N diffusion along the Σ9 (114)[1-10] symmetric tilt grain boundary in bcc W was studied in RPBE (remark: the same calculation in r2SCAN missed its lab check), where its migration barrier of the interstitial N (along [1-10]) equals 0.89 eV and its migration barrier of the interstitial N (along [22-1]) equals 2.74 eV.
N diffusion along the coincidence interface of Cu(111) with bcc Ta(110) (coincidence lattice with 14:10 surface cells, θ = 10.2°, ε(Ta) = 3.1%, -2.7%) was studied in r2SCAN (remark: this method missed its lab check; an idealized interface; the defect probably lies lower away from the interface), where its migration barrier of the interstitial N (along [-101]) equals 1.44 eV and its migration barrier of the interstitial N (along [1-21]) equals 1.44 eV.